DFT results

According to DFT (PBEsol), off-center F on Si's site in CoSi2 in Fm-3m (remark: not checked against measurements) has a formation energy relative to that of F's most stable site (extreme Co-rich limit, where a native defect costs no energy) of 1.12 eV.
According to DFT (PBEsol), the F_{i}–V_{Cu} complex in CuAl in C2/m (V_Cu on Wyckoff 4i with nearest neighbor Al at 2.49 Å, β = 125°) (remark: not checked against measurements; a lower pair with a displaced host atom isn't counted) has a formation energy relative to that of F's most stable site (extreme Cu-rich limit, where a native defect costs no energy) of 0.12 eV, a formation energy relative to that of F's most stable site (extreme Al-rich limit, where a native defect costs no energy) of 0.12 eV and a formation energy relative to that of F's most stable site (chemical potentials midway between their two extremes) of 0.12 eV.